Calculated properties

compound & method & bulk modulus [GPa] & εs & mass per unit volume [g cm⁻³] \\
\hline
CHA-type SiO2 with 3 CF2 bridges & PBE-D3 & 34.5 & 3.19 & 1.76 \\